- Zr₆PdSe₂, (10-10)-cut slab, approximately 13 Å thick, indexed in the ordered unit cell, with Sn on the outermost Zr sites: HISS (remark: doubtful: this k-mesh is coarse for a metal) electron work function 4.4 eV
- δ-Pd₂Al₃, vanadium substitutional on aluminum (6-fold site), 1/18 substitution: HSE06 density of electronic states g(E) within roughly 0.4 eV on either side of the Fermi level 0.228 states/eV per atom, spin polarization around the Fermi energy 5.48 %, largest on-site spin moment 2.310 μ_B